First-principles data

## CrCo2In (Fm-3m)
PBEsol+DMFT results
maximum long-time d-shell magnetic moment in the paramagnetic phase: 2.993 μB
maximum equal-time d-shell moment: 3.372 μB

## MoWBC2 (Imm2), 1 + 1 superlattice
PBEsol+DMFT results
computed band gap E_g: 0.00 eV

## trigonal Na2SSeSr (P-3m1), superlattice period 2 + 2
hybrid DFT (HSE06) results
ρ_calc: 3.101 g/cc
avg. NN distance r_NN: 2.873 Å
lattice parameter a: 4.526 Å
lattice constant c: 14.77 Å
mean bond length at the Se site for 7-fold coordination: 2.994 Å
mean bond length at the S site for 7-fold coordination: 2.929 Å

## hexagonal Br6CdCs2Mn (P-6m2), superlattice period 2 + 2
LDA+U results
remark: not the ground state
magnetic moment: 0.50 μB per atom

## trigonal Cd5SSeTe4Zn (P3m1), superlattice period 1 + 1
SCAN+rVV10 results
electron effective mass m*: 0.09 m₀

## tetragonal O4RuW (P-421m), superlattice period 2 + 2
PET-OMat-S (machine-learned potential) results
bulk modulus B: 235 GPa

## rhombohedral magnesium zirconate (R3c)
hybrid DFT (HSE06) results
volume per atom: 11.4 Å³ per atom

## SnHgSe2, sheet, two layers, parallel, Se over a hollow
r²SCAN+D3(BJ) results
interlayer binding energy of the bilayer: 0.284 J m-2